{"formula": "4H-SiC", "sg": "P63mc", "case": "W on Si's site, 4H polytype, quasi-cubic (k) Si site, neutral, 2 unpaired electrons, averaged over directions", "xc": "r2SCAN + T-matrix and Boltzmann transport", "remark": "this method missed its lab check; leaves out scattering by the defect's spin or reorientation; rough, as it's largely extrapolated to long waves", "lattice thermal conductivity κL (300 K, 1e21 defects/cm³) [W/(m·K)]": 38.2}